First-principles data

ordered Mg0.5Cd0.5S0.5Te0.25Se0.25 in No. 35 by PBEsol+D3(BJ) (remark: doubtful: it includes the strain energy of another functional's geometry) → energy of mixing from MgCdSSe and MgCdSTe in the Pmm2 structure 5.588 meV/atom